DFT results

trigonal V9Ga4In3O24 [P-3m1] by r²SCAN+U (remark: the magnetic order is undecided) -> maximum atomic magnetic moment μ_max 1.50 Bohr magnetons, saturation magnetisation μ_0M_s 0.00 T, ferromagnetic stabilization energy relative to the lowest competing magnetic order -39.2 meV per magnetic atom
MnGeTeO6 [P312] by r²SCAN+U+rVV10 -> maximum atomic magnetic moment μ_max 4.33 Bohr magnetons, saturation magnetisation μ_0M_s 0.00 T, ferromagnetic stabilization energy relative to the lowest competing magnetic order -5 meV per magnetic atom
hexagonal ZrSc3N [P63/mmc] by r2SCAN (remark: the magnetic order is undecided) -> maximum atomic magnetic moment μ_max 0.45 Bohr magnetons, saturation magnetisation μ_0M_s 0.20 T, abs(P(EF)) 6 %, ferromagnetic stabilization energy relative to the lowest competing magnetic order 1 meV per magnetic atom
trigonal V2TaZrSe6 [P3] by r²SCAN+rVV10 (remark: the magnetic order is undecided) -> maximum atomic magnetic moment μ_max 2.13 Bohr magnetons, saturation magnetisation μ_0M_s 0.12 T, abs(P(EF)) 19 %, ferromagnetic stabilization energy relative to the lowest competing magnetic order -47 meV per magnetic atom
triclinic CrAuF3 [P1] by r²SCAN+U (remark: the magnetic order is undecided) -> maximum atomic magnetic moment μ_max 2.77 Bohr magnetons, saturation magnetisation μ_0M_s 0.04 T, abs(P(EF)) 14 %
orthorhombic Cr2PtRb2Te4 [Fmmm] by r²SCAN+rVV10 -> maximum atomic magnetic moment μ_max 3.54 Bohr magnetons, saturation magnetisation μ_0M_s 0.00 T, ferromagnetic stabilization energy relative to the lowest competing magnetic order -72 meV per magnetic atom
ScFeCo [Imma] by r2SCAN -> maximum atomic magnetic moment μ_max 2.65 Bohr magnetons, saturation magnetisation μ_0M_s 0.84 T, abs(P(EF)) 32 %, ferromagnetic stabilization energy relative to the lowest competing magnetic order 165 meV per magnetic atom
monoclinic AuFeZnSe3 [P21] by r²SCAN+rVV10 -> maximum atomic magnetic moment μ_max 3.31 Bohr magnetons, saturation magnetisation μ_0M_s 0.01 T, abs(P(EF)) 24 %, ferromagnetic stabilization energy relative to the lowest competing magnetic order -215 meV per magnetic atom
orthorhombic FeNiCuS4 [Imma] by r²SCAN+rVV10 -> maximum atomic magnetic moment μ_max 3.02 Bohr magnetons, saturation magnetisation μ_0M_s 0.15 T, abs(P(EF)) 16 %, ferromagnetic stabilization energy relative to the lowest competing magnetic order 75.8 meV per magnetic atom
orthorhombic Sn3Rh3Fe2Hf3 [Imm2] by r2SCAN -> maximum atomic magnetic moment μ_max 2.31 Bohr magnetons, saturation magnetisation μ_0M_s 0.00 T, abs(P(EF)) 0.00 %, ferromagnetic stabilization energy relative to the lowest competing magnetic order -159 meV per magnetic atom
tetragonal MoZrO4 [I41/amd] by r²SCAN+U -> maximum atomic magnetic moment μ_max 1.31 Bohr magnetons, saturation magnetisation μ_0M_s 0.37 T, ferromagnetic stabilization energy relative to the lowest competing magnetic order 1 meV per magnetic atom
rhombohedral IrMgBiNaO6 [R3] by HSE06 -> maximum atomic magnetic moment μ_max 1.14 Bohr magnetons, saturation magnetisation μ_0M_s 0.00 T, ferromagnetic stabilization energy relative to the lowest competing magnetic order -51.5 meV per magnetic atom